orthorhombic GeB3(010) surface (space group Imma), outermost layer half a layer of Ge, subsurface Ge / r²SCAN / tensile surface stress averaged over directions: 2.3 N/m